Computed values

Formula	Space group	System	Theory	Remark	Result	experimental value
CdZn2Se3	Cc	(010) surface	the study of adsorption in HSE06+D4 (starting from r2SCAN+rVV10's structures)	-	ΔE$_{ads}$ of O (HSE06-D4) 2.38 eV; ΔE$_{ads}$ of S (HSE06-D4) 0.75 eV; oxygen adsorption energy minus sulfur adsorption energy using HSE06 with the D4 dispersion correction 1.635 eV	-
SrMg$_{8}$Al$_{4}$(211) surface	#139	-	DFT-r2SCAN	-	γ$_{surf}$ 0.83 J/m^2	-
InS	#139	point defect N$_{\mathrm{i}}$	r2SCAN, against HSE06's band edges	-	donor ionization energy ΔE$_{D}$ from the conduction band edge 0.16 eV; acceptor ionization energy 0.47 eV; energy separation between the deepest defect level and the nearest band edge 0.16 eV	-
ZrAuGa$_{2}$(100) surface	#123	-	DFT-PBEsol	-	γ$_{surf}$ 1.59 J/m^2	-
Cu$_{8}$In$_{7}$SbSe$_{8}$S$_{8}$(10$\bar{1}$) surface	#5	-	DFT-r2SCAN	-	γ$_{surf}$ 0.38 J/m^2	-
Rb$_{16}$MnFe$_{15}$F$_{48}$	#69	-	DFT-HSE06	the magnetic order is undecided	largest atomic magnetic moment 4.25 μ_B; magnetisation μ$_{0M}$ 0.01 T; energetic preference for ferromagnetism over the lowest-lying alternative ordering -32 meV per magnetic atom	-
Ti$_{6}$C$_{5}$	#12	-	DFT-r2SCAN	-	enthalpy of formation -0.98 eV per atom	-
Co2TiSi	Fm-3m	-	DFT-r2SCAN	-	rigidity modulus 117 GPa; Young's modulus (Y) 298 GPa	-
Cs$_{3}$Fe$_{2}$F$_{9}$	#194	-	r2SCAN+U	-	enthalpy of formation -2.89 eV per atom	-
CsYZnTe$_{3}$	#63	-	DFT-HSE06	-	theoretical band gap E$_{g}$ 2.19 eV	-
Pd$_{2}$Cu$_{13}$	#2	-	DFT-r2SCAN	-	magnetic moment 0.00 μB per atom	-
ordered Ga$_{0.5}$Al$_{0.5}$As$_{0.5}$P$_{0.5}$	#160	-	G0W0 with spin-orbit coupling	-	theoretical band gap E$_{g}$ 2.28 eV	-
ordered Hf$_{0.5}$Ti$_{1.5}$N	#38	-	DFT-PBEsol	-	rigidity modulus 118 GPa; Young's modulus (Y) 299 GPa	-
alpha-AgSbS$_{2}$	#15	-	DFT-HSE06	-	theoretical band gap E$_{g}$ 2.12 eV	band gap = 1.7 eV (miargyrite)
Gd$_{2}$MgIr$_{2}$	#127	-	DFT-r2SCAN	-	K$_{0}$ 103 GPa	-
In2Ge2O7	Fd-3m	-	r2SCANh	-	enthalpy of formation -1.85 eV per atom	-
Cs$_{3}$Sr$_{2}$Br$_{7}$	#139	-	DFT-r2SCAN	-	rigidity modulus 7 GPa; Young's modulus (Y) 19 GPa	-
SrNb8O14	Pbam	-	DFT-HSE06	-	theoretical minimum direct band gap 0.93 eV; theoretical band gap with SOC 0.93 eV; mass density 6.26 g/cm³; energy relative to competing phases -25 meV per atom	-
GaHf$_{3}$N$_{2}$(10$\bar{1}$0) surface	#194	-	r2SCAN+rVV10	-	γ$_{surf}$ 2.01 J/m^2	-
HfRhCu2	P4/mmm	-	DFT-r2SCAN	-	mass density 11.82 g/cm³; energy relative to competing phases 137 meV per atom; E$_{coh}$ per atom 5.24 eV per atom; electronic DOS g(E$_{F}$) 0.84 per eV per atom	-
Rb$_{3}$MnBr$_{5}$	#140	-	DFT-r2SCAN	-	rigidity modulus 7 GPa; Young's modulus (Y) 18 GPa	-
TaNb$_{2}$O$_{6}$(110) surface	#136	-	DFT-PBEsol	-	work function Φ 4.03 eV	-
ScHf$_{3}$S$_{6}$(131) surface	#12	-	r2SCAN+rVV10	-	work function Φ 3.74 eV	-
DyZnAsO	#129	-	r2SCAN, without spin-orbit coupling, at 300 K	-	m*$_{DOS}$,e 0.80 m_e; hole DOS mass 2.74 m_e	-
Ba$_{3}$Si$_{2}$As$_{4}$(001) surface	#15	-	RPBE	-	ΔE_H (RPBE) 0.40 eV	-
Ni$_{4}$Pb$_{3}$Si(001) surface	#11	-	RPBE	relaxed again to a volume 8% larger than its try's	ΔE_H (RPBE) 0.10 eV	-
Te$_{2}$SeO$_{7}$	#31	point defect Mn$_{\mathrm{Se}}$	r2SCAN+rVV10, against HSE06's band edges	-	donor ionization energy ΔE$_{D}$ from the conduction band edge 3.26 eV; acceptor ionization energy 1.52 eV; energy separation between the deepest defect level and the nearest band edge 1.96 eV; defect-related photoluminescence (PL) peak energy 1.10 eV; classical capture barrier 0.21 eV	-
BaMg2Bi2	P-3m1	-	DFT-r2SCAN	-	K$_{0}$ 35 GPa	-
La6Pb3N2	I4/mmm	-	DFT-r2SCAN	-	K$_{0}$ 55 GPa	-
TbTi₄N₆	Cmcm, No. 63	-	DFT-r2SCAN	4f moments left out	magnetic moment 0.00 μB per atom	-
Ba8As5Cl	I-4	(100) surface	the study of adsorption in HSE06+D4 (starting from r2SCAN+rVV10's structures)	-	energy of adsorption of CO from the D4-corrected HSE06 hybrid functional -0.75 eV	-
MgZr$_{2}$In$_{5}$	#55	-	DFT-r2SCAN	-	K$_{0}$ 82 GPa	-